Calculated properties

TASK gives complex of one oxygen vacancy and 2 hydrogen atoms near the m-HfO2(001)/a-SiO2 interface (2.0 Å into the amorphous SiO2 from interface 1) (remark: one site in one model; a metastable level in HSE06; the passivant doesn't stay bonded at the defect; the same calculation in HSE06 missed its lab check) a Fermi level above the monoclinic HfO2 VBM at which charge states +4 and +3 have equal formation energy of 3.60 eV.